Mn4FeGa (space group C2/m) by r2SCAN meta-GGA => calculated band-gap energy 0.00 eV
TaCo2 (space group Fd-3m), +1.5% biaxial strain in the (001) plane by HISS => net magnetization 1.13 μB/atom
Ag1 Al1 Mg2 (space group P6$_{3}$/mmc) by EAM (force field) => atomic volume 21.0 Å³ per atom
Cu2 Ge1 S1 Te3 Zn1 (space group Amm2) by AM05 => electronic density of states near the Fermi level (within about 0.4 eV) 0.361 states/eV per atom
B4 In1 N3 P2 (space group R3m) by r2SCAN meta-GGA => atomic volume 10.1 Å³ per atom
Cr1 N2 Nb1 (space group Cm) by MACE-MPA-0 (machine-learned potential) => Hill-averaged shear modulus G$_{H}$ 115.8 GPa, aggregate Young's modulus Y (VRH) 301.7 GPa, ω$_{max}$(Γ) of the simulation cell 501.8 cm⁻¹, ν$_{H}$ 0.303, longitudinal sound velocity v$_{l}$ (polycrystalline) 7.480 km s⁻¹, transverse sound velocity v$_{t}$ of the polycrystalline aggregate 3.979 km s⁻¹
Al1 Co2 Zr1 (space group Pm$\bar{3}$m) by MACE-MPA-0 (machine-learned potential) => E$_{f}$ -0.42 eV per atom
ZrAl3-type Pd3In (space group I4/mmm) by HSE06 hybrid DFT => calculated band-gap energy 0.00 eV
H6 Rb3 Rh1 (space group Fm$\bar{3}$m), at a pressure of 3 GPa by DSH => calculated band-gap energy 6.27 eV
La2SnN2Se2 (space group I4/mmm) by HSE06 hybrid DFT => calculated band-gap energy 1.24 eV
C1 N5 Nb1 Ti1 W4 (space group Pm) by r2SCAN meta-GGA => atomic volume 10.2 Å³ per atom
Pt5 S8 Se2 (space group P$\bar{3}$m1) by DFT-LDA => m$_{e}$* 0.26 m_e
HfSiS (space group P4/nmm) by PET-MAD-S 1.6 (machine-learned potential) => bulk modulus B 136 GPa
Bi2 Cs2 Ni1 (space group Cmcm) by DFT (PBEsol) => atomic volume 37.7 Å³ per atom
C$_{6}$H$_{3}$F$_{3}$ (space group C2/c), at a pressure of 1 GPa by r²SCAN+D3(BJ)-ATM => m$_{e}$* 2.69 m_e
Cr4 Mo2 V3 (space group P$\bar{3}$m1), at a pressure of 10 GPa by DFT (PBEsol) => atomic volume 12.2 Å³ per atom
Fe7Al (space group I4/mmm), +1.2% biaxial strain in the (001) plane by DFT (PBEsol) => electronic density of states near the Fermi level (within about 0.2 eV) 1.139 states/eV per atom, spin polarization ratio near the Fermi energy 6.81 %, largest local spin magnetic moment μ$_{spin}$ 2.242 μB, magnetocrystalline anisotropy energy (MAE, easy axis positive) -0.010 meV atom⁻¹, magnetocrystalline anisotropy energy density (positive for an easy axis) -0.146 MJ/m³, orbital part of the moment on the most strongly magnetic element 0.051 μB
Sb1 Sc2 Se1 (space group R$\bar{3}$m), -2.4% biaxial strain parallel to (11$\bar{2}$0) by HSE06 hybrid DFT => atomic volume 21.9 Å³ per atom
Hf6 N2 Ti1 Zr1 (space group P4/mmm), P4/mmm ordering, 67% unlike pairs by PET-OMat-S (machine-learned potential) => atomic volume 18.0 Å³ per atom
Ba2 O9 Sc1 Sr1 Ti2 (space group P$\bar{3}$m1) by HSE06 hybrid DFT (remark: without LO-TO splitting) => highest Γ-point phonon frequency 736 cm⁻¹
Ni6 Sb1 Si1 (space group P4/mmm) by PBEsol+SOC => electronic density of states near the Fermi level (within about 0.2 eV) 0.523 states/eV per atom
Al1 Ge1 P1 (space group P3m1) by DFT-LDA => energy at which optical absorption first reaches 10 per micrometre 2.187 eV, spectral reflectance at 589 nm 38.26 %, 589 nm refractive index 4.209, imaginary refractive index (589 nm) 0.369, 193 nm refractive index 1.087, imaginary refractive index (193 nm) 2.637
Al2 Fe3 Si1 (space group P$\bar{3}$m1), +2% biaxial strain parallel to (0001) by WC => calculated band-gap energy 0.00 eV
Bi1 Cr1 Se2 (space group R$\bar{3}$m) by DFT (PBEsol) => net magnetization 0.00 μB/atom
NbMo5W3 (space group Imm2) by PET-OMat-S (machine-learned potential) => Hill-averaged shear modulus G$_{H}$ 115.7 GPa, aggregate Young's modulus Y (VRH) 301.6 GPa, ν$_{H}$ 0.303, longitudinal sound velocity v$_{l}$ (polycrystalline) 5.649 km s⁻¹, transverse sound velocity v$_{t}$ of the polycrystalline aggregate 3.003 km s⁻¹, Debye temperature (elastic) 395.1 K
Al1 Ga5 N2 P4 (space group P3m1) by PET-MAD-S 1.6 (machine-learned potential) => bulk modulus B 101 GPa
Dy1 Na1 S1 Se1 (space group R3m) by r2SCAN meta-GGA => E$_{f}$ -1.97 eV per atom
Co1 Rh1 Ru6 (space group Pm$\bar{3}$) by SevenNet-l3i5 (machine-learned potential) => E$_{f}$ 0.19 eV per atom
Ba2UCrO6 (space group Fm-3m) by HSE06 hybrid DFT => calculated band-gap energy 3.82 eV
Ge5 Se7 (space group C2/m), uniaxial [100] strain of +2% by DFT-LDA (remark: doubtful) => electronic density of states near the Fermi level (within about 0.4 eV) 0.328 states/eV per atom
zirconium molybdate (ZrMo$_{2}$O$_{8}$) (space group P$\bar{3}$m1), uniaxial [11$\bar{2}$0] strain of +2% by rev-vdW-DF2 => length of lattice vector a 5.784 Å, lattice parameter c 5.561 Å, crystal density 4.130 g/cm³, average distance from each atom to its closest neighbor 1.799 Å, minimum distance from Mo to its nearest neighbors 1.726 Å, distance from molybdenum to the furthest atom in its first coordination sphere 1.804 Å [observed: unstrained ZrMo2O8 (phase not stated): density = 3.9 g/cm³]
TaWMo2Se8 (space group P-6m2), -1.5% biaxial strain in the (0001) plane by rev-vdW-DF2 => electronic density of states near the Fermi level (within about 0.4 eV) 0.249 states/eV per atom, ΔE vs. the undeformed cell 6.536 meV atom⁻¹, ⟨σ$_{∥}$⟩ (tension positive) -3.345 GPa